[HSE] Rb2CdF2Cl2 (I4/mmm, #139): electron effective mass = 0.47 m_e
[r²SCAN] ScPtAgIn (F-43m): density of states N(E) averaged over approximately EF ± 0.2 eV = 0.479 states/eV per atom, average vF = 6.038 10⁵ m/s, Drude ħω_p (rms average over x, y and z) = 5.147 eV, ⟨ρλ⟩ (orientational average) = 12.11 10⁻¹⁶ Ω m²